{"formula": "β-oxygen (O)", "xc": "r²SCAN+D3(BJ)", "theoretical density [g/cc]": 1.457, "observed": "density = 1.495 g/cm³ (β, crystallographic)"}
{"formula": "tetragonal TiGeO₄", "sg": "I4̄m2, #119", "xc": "r²SCAN", "theoretical density [g/cc]": 4.628, "mean nearest-neighbour distance [Å]": 1.897}
{"formula": "orthorhombic V₃IrRh", "sg": "Cmcm, #63", "xc": "r²SCAN", "theoretical density [g/cc]": 10.94, "mean nearest-neighbour distance [Å]": 2.528, "unit cell dimension a [Å]": 4.156, "b lattice parameter [Å]": 15.76, "lattice constant c [Å]": 4.153}
{"formula": "orthorhombic HfGa₂", "sg": "Cmcm, #63", "xc": "r²SCAN", "theoretical density [g/cc]": 9.948, "mean nearest-neighbour distance [Å]": 2.718, "unit cell dimension a [Å]": 3.989, "b lattice parameter [Å]": 14.09, "lattice constant c [Å]": 3.777, "first-shell ⟨d⟩ at the Ga site [Å]": 2.801}